Formula  Symmetry  Theory  Result  measured
alpha-MnGa2S4  -  DFT-r2SCAN  energy above the convex hull 14 meV per atom; cohesive energy per atom 3.87 eV/atom; crystal density 3.65 g/cm3  density 3.6 g/cm³ (α, X-ray density)
HfMn2Pd8  C2/m  DFT-r2SCAN  intraband plasma frequency 2.84 eV; RMS Fermi velocity 3.27 ×10⁵ m/s; bulk resistivity × electron mean free path 23.8 ×10⁻¹⁶ Ω m²; lowest free-carrier plasma energy 2.45 eV; max. plasma freq. 3.32 eV; ρλ along the most favorable axis 21.2 ×10⁻¹⁶ Ω m²  -
K8BaTe6  I-42m  r²SCAN+rVV10  3p-projected electron count per K site in the occupied bands 6.0; occupied K 3p band centre relative to EF -13.86 eV; 5p-projected electron count per Ba site in the occupied bands 6.0; occupied Ba 5p band centre relative to EF -12.74 eV; 5s-projected electron count per Te site in the occupied bands 1.8; occupied Te 5s band centre relative to EF -9.37 eV  -
Ir5CuGa4  P4/mmm  DFT-r2SCAN  avg. Bader charge (Ir) -0.79 e; avg. Bader charge (Cu) 0.33 e; avg. Bader charge (Ga) 0.90 e  -
Sr6MgRu2O12  C2/m  DFT-r2SCAN  Ru quadrupolar coupling magnitude 16.5 MHz; highest ν_NQR(Ru) 4.79 MHz  -
Nb6W5Al  Immm  DFT-r2SCAN  electric field gradient Vzz at Al 0.15 ×10²¹ V/m²; (Vxx − Vyy)/Vzz at the Al site 0.09; Al quadrupolar coupling magnitude 0.522 MHz; highest ν_NQR(Al) 0.156 MHz  -
La3Rh4Ge2  C2/m  DFT-r2SCAN  5d-projected electron count per La site in the occupied bands 2.0; occupied La 5d band centre relative to EF -2.45 eV; 4f-projected electron count per La site in the occupied bands 0.2; occupied La 4f band centre relative to EF -1.89 eV; 4d-projected electron count per Rh site in the occupied bands 8.4; occupied Rh 4d band centre relative to EF -2.44 eV  -
Cs3La2AcS6  C2/m  r²SCAN+rVV10  mean atomic volume 33.0 Å³/atom  -
Ti2V3Si4  P21/c  DFT-r2SCAN  modulus of rigidity 121 GPa; modulus of elasticity in tension 296 GPa; Poisson's coefficient ν 0.23; crystal density 4.86 g/cm3; B 180 GPa; universal anisotropic index 0.10  -
Hf3Mn3Ge2Si  P-62m  DFT-r2SCAN  logarithmic derivative of the magnetic moment with respect to volume 1.03; B 135 GPa  -
Rh2NiGa  P4/mmm  DFT-r2SCAN  interband contribution to ε2 at 3 eV 15; interband contribution to ε2 at 5 eV 5.9  -
Ca2RuPtSn4  Amm2  DFT-r2SCAN  closest Ru–Sn contact distance 2.73 Å; closest Pt–Sn contact distance 2.77 Å; closest Ca–Ru contact distance 3.02 Å; closest Ca–Pt contact distance 3.05 Å  -
ScAu2Sb  P4/mmm  DFT-r2SCAN  electronic density of states at the Fermi level N(EF) 0.41 per eV per atom  -
KNaMgO2  C2/c  DFT-HSE06  calculated min. direct gap 4.22 eV; calculated Eg^SOC 4.23 eV  -
YbLu2Po4  P2/m  r²SCAN+rVV10  average Bader volume of Yb 18.2 Å3; average Bader volume of Lu 16.7 Å3; average Bader volume of Po 47.5 Å3  -
HfTiRh  P4/mmm  DFT-r2SCAN  electric field gradient Vzz at Hf 4.67 ×10²¹ V/m²; (Vxx − Vyy)/Vzz at the Hf site 0.00; Hf quadrupolar coupling magnitude 380 MHz; highest ν_NQR(Hf) 81.5 MHz; electric field gradient Vzz at Ti 1.35 ×10²¹ V/m²; (Vxx − Vyy)/Vzz at the Ti site 0.00  -